First-principles data

IrNb9S20 (space group P-1) by r2SCAN+rVV10 -> field gradient Vzz (Ir) 16.7 ×10²¹ V/m², field gradient's asymmetry (Ir) 0.63, quadrupole coupling size (Ir) 329 MHz, highest NQR line (Ir) 175 MHz